{"compound": "LuTeBr", "space_group": "Pmmn", "method": "HSE06", "net magnetic moment [μB/atom]": 0.00}